Calculated properties

crystal; symmetry; theory; band gap of the bands used, in HSE06 with spin-orbit coupling [eV]
wurtzite-derived Mg2SbN3; Cmc21; r2SCAN's bands fitted to HSE06's (with spin-orbit coupling); 2.71
rhombohedral CaBi₂Se₄; R3̄m; r2SCAN's bands fitted to HSE06's (with spin-orbit coupling); 0.43
hexagonal InS; P6₃/mmc; r2SCAN's bands fitted to HSE06's (with spin-orbit coupling); 1.70
tetragonal chalcocite (Cu₂S); -; r2SCAN's bands fitted to HSE06's (with spin-orbit coupling); 1.73